Formula; Symmetry; Functional; Remark; Total magnetic moment per atom [μB/atom]
Cd(BF4)2; I4/m, tetragonal; r2SCAN0; -; 0.00
Pa2InC; P63/mmc, hexagonal; r²SCAN; the magnetic order is undecided; 0.15